First-principles data

| crystal | case | method | remark | result |
|---|---|---|---|---|
| +2 charge state of a peroxide created by self-trapping of holes in a-Ga-Zn-O (Ga-to-Zn ratio of 1 to 1) | residing within a few Å of an O atom with states at the top of the valence band, original first shell: Zn at 1.84, 1.85 and 1.94 Å | HSE06 | a learned potential made the glass; not checked against measurements, and a related check on crystals missed; one site in one model | transition level below conduction band (+2/0) 2.44 eV; transition level above valence band (+2/0) 0.47 eV |
| substitutional H on an O site (H_O) in low-density amorphous InGaZnO4 (4.75 g/cm³) | site mean | DD-PBE0 | a learned potential made the glass; not checked against measurements; some of its traps are shallow in r2SCAN, and may ionise in a larger cell | transition level below conduction band (+1/-1) 0.22 eV; transition level below conduction band (+1/-1, after any downhill hop at each charge) 0.10 eV |
| N-doped amorphous Ga-Zn-O (one N_O, Ga:Zn = 1:2) | on a fourfold-coordinated O site with Zn neighbors at 1.90, 1.92, 1.95 and 2.04 Å in the defect-free host | r2SCAN | a learned potential made the glass; not checked against measurements, and a related check on crystals missed; a single hole may be bound too weakly; one site in one model | transition level below conduction band (+1/0) 1.48 eV; transition level below conduction band (0/-1) 0.76 eV; transition level above valence band (+1/0) 0.21 eV; transition level above valence band (0/-1) 0.93 eV |
| Cl on O's site in amorphous In-Ga oxide (In:Ga = 1:1) | at an O site originally bonded to Ga at 1.85 Å, Ga at 1.88 Å, Ga at 2.04 Å | HSE06 | a learned potential made the glass; not checked against measurements; one site in one model; the ion has left its site, so it's more like an interstitial near a neutral vacancy; includes a lasting rearrangement of the glass | transition level below conduction band (+1/-1) -0.89 eV |
| oxygen interstitial (O_i) in a-In-Ga-Zn-O with In:Ga:Zn = 4:1:1 | site mean | HSE06 (relaxed in HSE06) | a learned potential made the glass; not checked against measurements, and a related check on crystals missed; the RPA puts such levels lower in energy | transition level below conduction band (0/-2) 0.75 eV |
| +2 charge state of a peroxide created by self-trapping of holes in a-In-Zn-O (In-to-Zn ratio of 5 to 1) | on atoms within a few Å of an O site at the top of the valence band, originally bonded to Zn at 1.94 Å, In at 2.08 Å, In at 2.11 Å, Zn at 2.18 Å | HSE06 | a learned potential made the glass; not checked against measurements, and a related check on crystals missed; one site in one model | transition level below conduction band (+2/0) 0.94 eV; transition level above valence band (+2/0) 1.00 eV |
| N-doped amorphous In-Ga-O (one N_O, In:Ga = 3:1) | O site originally coordinated by two Ga at 1.89 and 1.98 Å and two In at 2.15 and 2.45 Å | DD-PBE0 | a learned potential made the glass; not checked against measurements, and a related check on crystals missed; one site in one model | transition level below conduction band (+1/-1) 0.64 eV; transition level above valence band (+1/-1) 2.36 eV |
| N on O's site in amorphous Ga2O3 | at an O site originally bonded to Ga at 1.82 Å, Ga at 1.84 Å, Ga at 1.89 Å | HSE06 (relaxed in HSE06) | a learned potential made the glass; not checked against measurements, and a related check on crystals missed; the RPA puts such levels lower in energy; one site in one model | transition level below conduction band (+1/-1) 1.23 eV |
| interstitial H in amorphous In-Ga-Zn oxide (In:Ga:Zn = 1:4:1) | 174-atom sample no. 5 | HISS | a learned potential made the glass; not checked against measurements | transition level below conduction band (+1/-1, between each charge's most stable site, counting only the hydride at -1) -0.34 eV; transition level below conduction band (+1/-1, between each charge's most stable site) -0.24 eV |
| interstitial O2 in amorphous InGaZnO_x (In:Ga:Zn = 2:1:3) | site next to a void, relaxing at q = 0 to triplet O2 with one O–Zn bond of 2.19 Å and no metal bond on the other O | DD-PBE0 | a learned potential made the glass; not checked against measurements, and a related check on crystals missed; one site in one model | transition level below conduction band (0/-2) 1.06 eV; transition level below conduction band (0/-1) 1.28 eV; transition level below conduction band (-1/-2) 0.83 eV |
| one N atom replacing one O atom in amorphous In-Ga-Zn oxide (In:Ga:Zn atomic ratio 1:1:2) | at an O site with original bond lengths of 1.86 and 1.88 Å (Ga–O) and 1.99 Å (Zn–O) | HSE06 | a learned potential made the glass; not checked against measurements, and a related check on crystals missed; a single hole may be bound too weakly; one site in one model | transition level below conduction band (0/-1) 0.79 eV; transition level above valence band (0/-1) 1.64 eV |
| one N atom replacing one O atom in amorphous In-Ga-Zn oxide (In:Ga:Zn atomic ratio 3:2:1) | O site originally coordinated by two Ga at 1.88 and 1.89 Å and two In at 2.25 and 2.29 Å | DD-PBE0 | a learned potential made the glass; not checked against measurements, and a related check on crystals missed; one site in one model | transition level below conduction band (+1/-1) 1.21 eV; transition level above valence band (+1/-1) 2.04 eV |
| N-doped amorphous In-Zn-O (one N_O, In:Zn = 1:5) | O site with d(O–Zn) = 1.94 Å and d(O–In) = 2.09, 2.25 Å in the defect-free cell | HSE06 (relaxed in HSE06) | a learned potential made the glass; not checked against measurements, and a related check on crystals missed; one site in one model; may include the glass's own relaxation | transition level below conduction band (+1/0) -0.10 eV; transition level below conduction band (0/-1) 0.73 eV; transition level above valence band (+1/-1) 1.83 eV; transition level above valence band (+1/0) 2.24 eV; transition level above valence band (0/-1) 1.41 eV |
| interstitial O2 in amorphous InGaZnO_x (In:Ga:Zn = 1:3:2) | site next to a void, relaxing at q = 0 to triplet O2 with no O–metal bonds | HISS | a learned potential made the glass; not checked against measurements, and a related check on crystals missed; one site in one model | transition level below conduction band (0/-2) 0.96 eV; transition level below conduction band (0/-1) 1.07 eV; transition level below conduction band (-1/-2) 0.86 eV |
| interstitial oxygen in amorphous indium zinc oxide (In:Zn = 1:3) | at a site where it rests at charge 0 as a peroxide ion, with O bonded to Zn at 2.06 Å, Zn at 2.06 Å, In at 2.40 Å, and O bonded to Zn at 1.96 Å, Zn at 2.16 Å, Zn at 2.24 Å | HSE06 (relaxed in HSE06) | a learned potential made the glass; not checked against measurements, and a related check on crystals missed; one site in one model; includes a lasting rearrangement of the glass; a lower form of another sort isn't counted | transition level below conduction band (-1/-2) 1.59 eV; transition level above valence band (-1/-2) 0.59 eV |
| hydrogen interstitial (H_i) in a-In-Ga-Zn-O with In:Ga:Zn = 1:1:4 | site mean | DD-PBE0 | a learned potential made the glass; not checked against measurements | transition level below conduction band (+1/-1, counting only the hydride at -1) -0.42 eV |
| interstitial molecular O2 in amorphous indium zinc oxide (In:Zn = 1:1) | at a site beside a void where it rests at charge 0 as a triplet O2 molecule, with O bonded to In at 2.60 Å, and O bonded to Zn at 2.29 Å, Zn at 2.40 Å | HISS | a learned potential made the glass; not checked against measurements, and a related check on crystals missed; one site in one model; includes a lasting rearrangement of the glass | transition level below conduction band (0/-1) 1.52 eV; transition level below conduction band (-1/-2) 0.52 eV |
| O interstitial in amorphous In2O3 | where at net charge 0 the defect is a peroxide dumbbell, its two O ends bound to In at 2.13/2.21 Å and 2.18/2.28 Å respectively | DD-PBE0 | a learned potential made the glass; not checked against measurements, and a related check on crystals missed; a single hole may be bound too weakly; one site in one model | transition level below conduction band (0/-1) 0.10 eV; transition level below conduction band (-1/-2) 1.06 eV; transition level above valence band (0/-1) 2.50 eV; transition level above valence band (-1/-2) 1.55 eV |
| interstitial oxygen in amorphous gallium zinc oxide (Ga:Zn = 5:1) | at a site where it rests at charge 0 as a peroxide ion, with O bonded to Ga at 1.94 Å, Ga at 2.27 Å, and O bonded to Ga at 1.92 Å, Zn at 2.25 Å, Ga at 2.32 Å | HSE06 (relaxed in HSE06) | a learned potential made the glass; not checked against measurements, and a related check on crystals missed; the RPA puts such levels lower in energy; one site in one model | transition level below conduction band (0/-2) 1.88 eV |
| interstitial hydrogen in amorphous indium gallium oxide (In:Ga = 1:5) | N = 180 atoms, sample 8 | HSE06 | a learned potential made the glass; not checked against measurements; the RPA puts such levels lower in energy | transition level below conduction band (+1/-1, between each charge's most stable site, counting only the hydride at -1) -0.48 eV; transition level below conduction band (+1/-1, between each charge's most stable site) -0.13 eV |
| one N atom replacing one O atom in amorphous In-Ga-Zn oxide (In:Ga:Zn atomic ratio 2:3:1) | at an O site with original bond lengths of 1.85 and 2.02 Å (Ga–O) and 2.09 Å (In–O) | r2SCAN | a learned potential made the glass; not checked against measurements, and a related check on crystals missed; a single hole may be bound too weakly; one site in one model | transition level below conduction band (+1/0) 0.39 eV; transition level above valence band (+1/0) 1.20 eV |
| self-trapped holes (a peroxide at charge +2) in amorphous In-Ga-Zn oxide (In:Ga:Zn = 2:1:2) | mean over sites at the top of the valence band | HSE06 | a learned potential made the glass; not checked against measurements, and a related check on crystals missed | transition level below conduction band (+2/0) 1.51 eV; transition level above valence band (+2/0) 0.83 eV |
| one N atom replacing one O atom in amorphous In-Ga-Zn oxide (In:Ga:Zn atomic ratio 5:1:6) | original O-site coordination: Ga, Zn and In at 1.82, 1.85 and 2.06 Å, respectively | HSE06 | a learned potential made the glass; not checked against measurements, and a related check on crystals missed; a single hole may be bound too weakly; one site in one model | transition level below conduction band (+1/0) 0.35 eV; transition level below conduction band (0/-1) 0.56 eV; transition level above valence band (+1/0) 1.62 eV; transition level above valence band (0/-1) 1.42 eV |
| oxygen interstitial (O_i) in a-In-Ga-Zn-O with In:Ga:Zn = 1:3:6 | at a site where it rests at charge 0 as a peroxide ion, with O bonded to Zn at 1.97 Å, In at 2.19 Å, and O bonded to Ga at 1.86 Å, Zn at 2.13 Å, Zn at 2.23 Å | HSE06 | a learned potential made the glass; not checked against measurements, and a related check on crystals missed; the RPA puts such levels lower in energy; one site in one model | transition level below conduction band (0/-2) 1.25 eV |